First-principles data

| Compound | Symmetry | Method | Remark | net magnetic moment μ [Bohr magnetons per atom] |
|---|---|---|---|---|
| La1 Na3 O12 Os2 Si2 | Pn3̄, No. 201 | HSE06 hybrid DFT | - | 0.00 |
| S1 Se1 Zr1 | P2/m, No. 10 | r²SCAN+rVV10 | - | 0.00 |
| Mo(NH₃)₄O(OH)·2H₂O | Cm, No. 8 | r²SCAN+rVV10 | - | 0.00 |
| Ge1 Ni1 O5 Pt1 | P3̄, No. 147 | r²SCAN+U | the magnetic order is undecided | 0.08 |
| Ba2LuO5 | P2 | r2SCAN meta-GGA | the magnetic order is undecided | 0.06 |
| Co1 Mo1 Ni1 S4 | R3m, No. 160 | r²SCAN+rVV10 | - | 0.00 |
| O8 Rh3 W1 | P2, No. 3 | DFT (PBEsol) | - | 0.00 |
| Ag1 C1 Sc1 | Ama2, No. 40 | r2SCAN meta-GGA | - | 0.00 |
| Cu4 V3 | I4/mmm, No. 139 | r2SCAN meta-GGA | - | 0.00 |
| Cu1 Ga1 Pt2 | P4/mmm, No. 123 | r2SCAN meta-GGA | - | 0.00 |
| O6 U2 Zn1 | P321, No. 150 | r2SCAN meta-GGA | - | 0.00 |
| zinc-blende cobalt(II) oxide | F4̄3m, No. 216 | r²SCAN+U | - | 0.00 |
| nevskite (bismuth monoselenide) | P3̄m1, No. 164 | r²SCAN+D4 | - | 0.00 |
| C3 Cr5 | R3̄m, No. 166 | r2SCAN meta-GGA | - | 0.00 |
| O6 S2 Sr4 | P1̄, No. 2 | r2SCAN meta-GGA | - | 0.00 |
| N5 Ti1 Zr3 | Cmc2₁, No. 36 | r2SCAN meta-GGA | - | 0.00 |
| Zn2ZrGeN4 | P-3m1 | r2SCAN meta-GGA | - | 0.00 |
| C1 Zr9 | C2/m, No. 12 | r2SCAN meta-GGA | - | 0.00 |
| Zr2W3N6 | P63/mcm | r²SCAN+rVV10 | - | 0.00 |
| Al1 As4 Mn3 Mo1 | P2₁/m, No. 11 | r²SCAN+rVV10 | the magnetic order is undecided | 1.06 |
| Ge5 Ho2 Rh3 | Ibam, No. 72 | r2SCAN meta-GGA | 4f moments left out | 0.00 |
| Cu2 Mn4 N1 Rh2 | I4/mmm, No. 139 | r2SCAN meta-GGA | - | 0.11 |
| Li2 Mn1 O6 Si1 | P2₁/m, No. 11 | HSE06 hybrid DFT | - | 0.00 |
| As3 Ga1 Ni3 | Pm, No. 6 | r²SCAN+rVV10 | - | 0.00 |